Computed values

| Formula | Space group | Theory | Result |
|---|---|---|---|
| Hg3TeO6 | Ia-3 | DFT-r2SCAN | number of 5d electrons per mercury atom in filled states 9.7; mercury 5d band centre (filled states only, valence band top at zero) -5.23 eV; number of 5s electrons per tellurium atom in filled states 0.7; tellurium 5s band centre (filled states only, valence band top at zero) -9.77 eV; number of 5p electrons per tellurium atom in filled states 1.3; tellurium 5p band centre (filled states only, valence band top at zero) -5.45 eV |
| IrTaTiV | F-43m, no. 216 | DFT-r2SCAN | number of 3d electrons per titanium atom in filled states 2.9; normalized first moment of the occupied Ti 3d projected density of states about EF -2.07 eV; number of 5d electrons per tantalum atom in filled states 4.0; normalized first moment of the occupied Ta 5d projected density of states about EF -2.76 eV; number of 3d electrons per vanadium atom in filled states 4.0; normalized first moment of the occupied V 3d projected density of states about EF -1.39 eV |
| AlGa2La2 | C2/m, no. 12 | DFT-r2SCAN | number of 4p electrons per gallium atom in filled states 2.2; normalized first moment of the occupied Ga 4p projected density of states about EF -1.92 eV; number of 3p electrons per aluminum atom in filled states 2.0; normalized first moment of the occupied Al 3p projected density of states about EF -2.86 eV |
| La2Pd3RhSn4 | P-4m2, no. 115 | DFT-r2SCAN | number of 4d electrons per palladium atom in filled states 9.3; normalized first moment of the occupied Pd 4d projected density of states about EF -3.49 eV; number of 5s electrons per tin atom in filled states 1.4; normalized first moment of the occupied Sn 5s projected density of states about EF -7.76 eV; number of 5p electrons per tin atom in filled states 2.7; normalized first moment of the occupied Sn 5p projected density of states about EF -2.95 eV |
| GaYZn2 | P63/mmc, no. 194 | DFT-r2SCAN | number of 4p electrons per gallium atom in filled states 3.3; normalized first moment of the occupied Ga 4p projected density of states about EF -3.17 eV |
| GePtSi2Sr | I4mm, no. 107 | DFT-r2SCAN | number of 5d electrons per platinum atom in filled states 9.0; normalized first moment of the occupied Pt 5d projected density of states about EF -4.55 eV; number of 4s electrons per germanium atom in filled states 1.5; normalized first moment of the occupied Ge 4s projected density of states about EF -8.81 eV; number of 4p electrons per germanium atom in filled states 3.1; normalized first moment of the occupied Ge 4p projected density of states about EF -3.56 eV |
| BiIn3Mg2 | P-1, no. 2 | DFT-r2SCAN | number of 6p electrons per bismuth atom in filled states 4.3; normalized first moment of the occupied Bi 6p projected density of states about EF -2.64 eV |
| NiRhV2 | I4/mmm, no. 139 | DFT-r2SCAN | number of 3d electrons per vanadium atom in filled states 3.9; normalized first moment of the occupied V 3d projected density of states about EF -1.91 eV; number of 3d electrons per nickel atom in filled states 8.8; normalized first moment of the occupied Ni 3d projected density of states about EF -2.27 eV; number of 4d electrons per rhodium atom in filled states 8.2; normalized first moment of the occupied Rh 4d projected density of states about EF -3.53 eV |